Simulation summary

Crystal; Space group; Case; Functional; Result
tetragonal Y3AuZn2 intermetallic; P4/mmm; (110)-oriented surface, thickness t = 5.0 Å; PBEsol; surface energy 1.21 J/m^2
monoclinic GaSiGe2C3N; Pm; -; HSE06; "density 5.369 g cm⁻³; average nearest-neighbor distance ⟨d_NN⟩ 1.910 Å; lattice constant a 5.205 Å; b-axis length 3.173 Å; c-axis length 5.488 Å; angle between the a and c axes of the conventional cell 90.18 degrees"